Simulation summary

bare (111)-oriented nickel surface, ordered monolayer of the phosphonic acid C2H7O3P (R-PO(OH)2 → RPO3H* + ½ H2, R = ethyl), packing density 4.81 molecules/nm², 1 per supercell by rev-vdW-DF2 (remark: not checked against measurements; uncertain by about 0.2 μB) → change in the ferromagnetic slab's spin moment on coating 0.2 μB per molecule
bare (0001)-oriented cobalt surface, ordered monolayer of the phosphonic acid C10H6F17O3P (R-PO(OH)2 → RPO3* + H2, R = 1H,1H,2H,2H-perfluorodecyl), packing density 2.72 molecules/nm², 1 per supercell by r2SCAN+rVV10 on rev-vdW-DF2 geometries (remark: not checked against measurements; uncertain by about 0.2 μB) → change in the ferromagnetic slab's spin moment on coating 0.9 μB per molecule